Calculated properties

| formula | space group | case | theory | remark | result |
|---|---|---|---|---|---|
| monoclinic HfO2 | P21/c | C on O's site next to Ti on Hf's site | HSE06 | C_O–Ti_Hf(+6) may not be converged | metastable (6+/5+) transition level above the valence band 2.51 eV; metastable (6+/5+) transition level below the conduction band 3.18 eV |
| m-ZrO2 | - | pair made of a substitutional Ca impurity at the Zr site and a substitutional Nb impurity at the Zr site | r²SCAN | the host may rearrange around Ca_Zr–Nb_Zr(+1) | metastable (1+/0) donor level above the valence band 0.54 eV |